Calculated properties

derived from diffusion Monte Carlo on cohesion (with LDA's fixed nodes) and from the RPA on formation and cohesion (on r²SCAN's orbitals) run on ordered BeSe0.5S0.5 (space group No. 115) finished: RPA underestimation of the cohesive energy = 0.13 eV per atom